Calculated properties

Task: estimate the r2SCAN result for carbon trapped by the aluminum vacancy in TiAl (space group #123) (C coordinated by 4 Ti and 1 Al) (remark: run without spin, though r2SCAN would give the crystal moments).
Answer: shortest C-Ti interatomic distance 2.04 Å, shortest C-Al interatomic distance 2.04 Å, separation between C and the nearest non-vacant Ti site of the ideal lattice 1.99 Å and separation between the carbon atom and the closest vacant aluminum lattice site 2.1 Å

Q: What does r2SCAN give for carbon trapped by the titanium vacancy in Ti2N (space group #136) (C coordinated by 6 Ti and 1 N)?
A: The shortest C-Ti interatomic distance is 1.97 Å, the shortest C-N interatomic distance is 2.56 Å, the separation between C and the nearest non-vacant Ti site of the ideal lattice is 1.76 Å and the separation between the carbon atom and the closest vacant titanium lattice site is 3.5 Å.

Q: What does r2SCAN give for carbon trapped by the aluminum vacancy in TiAl3 (space group #139) (most stable Al vacancy site, C with 2 Ti and 3 Al neighbors)?
A: The shortest C-Ti interatomic distance is 2.00 Å, the shortest C-Al interatomic distance is 2.03 Å and the off-center displacement of C from the vacancy at the nearest ideal Al site is 1.87 Å.